Calculations on Au-alloyed Co(0001), with a top-layer Au fraction of 0.25 with RPBE (remark: the added element's arrangement is assumed) yield a d-band center position of Au in the first atomic layer, with EF as zero of -3.99 eV and a d-band center position of Co in the first atomic layer, with EF as zero of -1.41 eV.